r2SCAN+rVV10 predicts that the reaction SiMe3(NMe2) → C5H14NSi* + H* (by C-H scission, on the surface's metal atoms; SiMe3(NMe2) = (dimethylamino)trimethylsilane) on Cu(100), with half a layer of Cl in fourfold hollows (c(2×2)) (simulation cell cross-section 1.01 nm²) has a C-H distance at the transition state (a bond that the reaction breaks) of 1.81 Å, a lower bound on the transition state's imaginary frequency of 463 cm-1 and a zero-point correction to the transition-state energy (relative to the separated reactants) of -0.10 eV.

r2SCAN+rVV10 predicts that the reaction SiMe2(NMe2)2 → C6H17N2Si* + H* (by C-H scission; SiMe2(NMe2)2 = bis(dimethylamino)dimethylsilane) on bare Ru(0001) surface (simulation cell cross-section 1.01 nm²) has a C-H distance at the transition state (a bond that the reaction breaks) of 1.42 Å, a lower bound on the transition state's imaginary frequency of 867 cm-1 and a zero-point correction to the transition-state energy (relative to the separated reactants) of -0.11 eV.

r2SCAN+rVV10 predicts that the reaction pyrrole → C4H4N* + H* (by C-H scission) on bare W(110) (1.13 nm² cell) has a C-H distance at the transition state (a bond that the reaction breaks) of 1.55 Å, a lower bound on the transition state's imaginary frequency of 1206 cm-1 and a zero-point correction to the transition-state energy (relative to the separated reactants) of -0.22 eV.

r2SCAN+rVV10 predicts that the reaction SiMe2(NMe2)2 → C6H17N2Si* + H* (by C-H scission; SiMe2(NMe2)2 = bis(dimethylamino)dimethylsilane) on bare Mo(110) (1.12 nm² cell) has a C-H distance at the transition state (a bond that the reaction breaks) of 1.44 Å, a lower bound on the transition state's imaginary frequency of 982 cm-1 and a zero-point correction to the transition-state energy (relative to the separated reactants) of -0.11 eV.